{"formula": "Ti2Si2O7", "sg": "C2/m", "xc": "HSE06", "magnetization M [Bohr magnetons per atom]": 0.00}
{"formula": "MnIr2Al4", "sg": "R-3m", "xc": "r²SCAN", "energy lowering from the most stable collinear to a spiral spin structure [meV per magnetic atom]": 0.0, "spin-spiral rotation angle per unit length [° per nm]": 0, "deviation from collinearity of the nearest mutually rotated spins in the spin spiral [deg]": 0.00, "portion of the energy cost of twisting the magnetic order offset by frustrated couplings [%]": 20}
{"formula": "AlPO4 (aluminum phosphate)", "sg": "P21/c", "case": "(10-1) face", "xc": "r²SCAN", "ionization potential (IP) [eV]": 8.56}
{"formula": "Zn2AlP5", "sg": "I-4", "xc": "LAK", "magnetization M [Bohr magnetons per atom]": 0.00}
{"formula": "VMnAu", "sg": "P4/nmm", "xc": "GGA-PBEsol", "magnetization M [Bohr magnetons per atom]": 0.00}
{"formula": "ZrSn2O4", "sg": "P21/c", "xc": "HSE06", "theoretical band gap [eV]": 2.53}
{"formula": "WBeB", "sg": "P-6m2", "xc": "r²SCAN", "magnetization M [Bohr magnetons per atom]": 0.00}
{"formula": "Ni3FeGaTcO8", "sg": "R3m", "xc": "r2SCAN+U", "theoretical density [g/cc]": 5.96}
{"formula": "ScVWO7", "sg": "C2/m", "xc": "r2SCAN+rVV10", "magnetization M [Bohr magnetons per atom]": 0.00}
{"formula": "Nb4P3N", "sg": "P63/mmc", "xc": "r2SCAN+rVV10", "theoretical band gap [eV]": 0.00}
{"formula": "TlGeSe3", "sg": "P21/c", "xc": "r²SCAN", "theoretical density [g/cc]": 5.36, "E_compound − E_competing phases [meV per atom]": 31, "E_coh [eV/atom]": 3.06}
{"formula": "YNiO3 (yttrium nickelate)", "sg": "P21/c", "xc": "r2SCAN+U", "G [GPa]": 88, "Young modulus [GPa]": 229}
{"formula": "D019 Mg3Sn", "xc": "r²SCAN", "volume [Å3/atom]": 22.2}
{"formula": "Zr6Si", "sg": "Fmmm", "xc": "r²SCAN", "volume [Å3/atom]": 21.8}
{"formula": "ScHfMnCo3", "sg": "R3m", "case": "(01-12) face", "xc": "r2SCAN+rVV10", "surface energy [J m⁻²]": 2.48}
{"formula": "Cs2RbNbSe4", "sg": "Pnma", "xc": "HSEsol", "magnetization M [Bohr magnetons per atom]": 0.00}